AgMgCa (space group I4mm, #107) by DFT (LDA) → mean Fermi velocity 5.624 10⁵ m/s
GaPt2Mg (space group P4/mmm, #123) by DFT-HSE06 (remark: doubtful) → mean Fermi velocity 11.16 10⁵ m/s
CaZrCu2 (space group P4/mmm), on the lattice of CaZrIr2 by MS0 (remark: doubtful) → mean Fermi velocity 3.421 10⁵ m/s
ZnPtMg2 (space group P4/mmm, #123) by DFT-r2SCAN (remark: doubtful) → mean Fermi velocity 11.00 10⁵ m/s
ZnMoNb2 (space group P4/mmm, #123), -2.25% uniaxial deformation along [110] by PBEsol+SOC (remark: doubtful) → mean Fermi velocity 4.091 10⁵ m/s
AgCu (space group Pm-3m), on the lattice of PdCu by vdW-DF-cx (remark: doubtful) → mean Fermi velocity 11.34 10⁵ m/s
V2MoRh (space group Fm-3m) by DFT-PBEsol (remark: doubtful) → mean Fermi velocity 2.596 10⁵ m/s
IrY (space group P63/mmc, #194), keeping the LaIr lattice by DFT-PBEsol → mean Fermi velocity 3.039 10⁵ m/s
Cu2NiPt (space group I4/mmm, #139) by DFT-HSE06 (remark: doubtful) → mean Fermi velocity 6.122 10⁵ m/s
ordered TaSi0.5Ge0.5 (space group Amm2, #38) by MN12-L (remark: doubtful) → mean Fermi velocity 5.092 10⁵ m/s
PtSi2 (space group Fm-3m) by HSE12s+SOC (remark: doubtful) → mean Fermi velocity 7.160 10⁵ m/s
MgLaSn2 (space group P4/mmm) by rev-vdW-DF2 (remark: doubtful) → mean Fermi velocity 6.110 10⁵ m/s
InTi (space group Pmma, #51) by MN15-L → mean Fermi velocity 2.516 10⁵ m/s
CoPtO2 delafossite, under biaxial strain of +3% in the (10-10) plane by OFR2 → mean Fermi velocity 4.455 10⁵ m/s, energy relative to the unstrained cell 29.07 meV/atom, mean in-plane stress, positive in tension 14.71 GPa
Au3Ni (space group P4/mmm, #123) by vdW-DF-C09 (remark: doubtful) → mean Fermi velocity 4.821 10⁵ m/s
ordered W0.5Mo0.5Al (space group Pm, #6) by HSEsol (remark: doubtful) → mean Fermi velocity 5.695 10⁵ m/s
Ga2PtRu (space group P4/mmm, #123) by DFT-HSE06 (remark: doubtful) → mean Fermi velocity 9.352 10⁵ m/s
Ga2Zr (space group P6/mmm, #191), +3% [0001]/[11-20] shear strain by DFT-HSE06 (remark: doubtful) → mean Fermi velocity 5.564 10⁵ m/s
NiAs-type scandium monotelluride, under biaxial strain of -2% in the (11-20) plane by HISS (remark: doubtful) → mean Fermi velocity 5.004 10⁵ m/s
PtSrBa (space group I4mm, #107), keeping the BaSrCu lattice by WC (remark: doubtful) → mean Fermi velocity 2.848 10⁵ m/s
SnIn (space group P4/mmm, #123) by SCAN (remark: doubtful) → mean Fermi velocity 10.54 10⁵ m/s
RuTaWV (space group F-43m, #216) by DFT (LDA) (remark: doubtful) → mean Fermi velocity 3.272 10⁵ m/s
LaLuC2 (space group R-3m, #166) by DFT-r2SCAN (remark: doubtful) → mean Fermi velocity 3.089 10⁵ m/s
Cu2NiMo (space group P4mm, #99) by DFT-HSE06 → mean Fermi velocity 4.785 10⁵ m/s